KCdAs (No. 194) was studied in G₀W₀@r2SCAN (with r2SCAN's spin-orbit coupling added), where its calculated minimum direct band gap (G0W0+SOC) equals 0.37 eV and its smallest vertical gap minus band gap by single-shot GW including spin-orbit effects equals 0.00 eV.